[rev-vdW-DF2] reaction Ru(PhEt)(chd)* → Ru(cyclo[CH2CHCHCHCHCH])(PhEt)* + H* on Ru(10-15) precovered with 5.9 NH per nm², 1.69 nm² cell, PhEt: ethylbenzene, chd: 1,3-cyclohexadiene (remark: this method missed its lab check on clean surfaces' barriers; the barrier may be far too high, as the path may not begin at the reactant's lowest pose; the layer rearranges into a higher form than its reference, and a lower one may exist; the search may have missed a lower arrangement of the layer; the barrier may be too low, as DFT didn't follow the whole path): ETS − E(gas-phase reactant) = -2.28 eV
[r²SCAN+rVV10//rev-vdW-DF2] the reaction Al(CH3)3* → Al(CH3)2* + CH3* on Rh(111) precovered with 1.9 acac per nm², 1.57 nm² cell, acac: acetylacetonate (remark: the same calculation in rev-vdW-DF2 missed its lab check on clean surfaces' barriers; the slab's lower magnetic state isn't used): ETS − E(gas-phase reactant) = -2.16 eV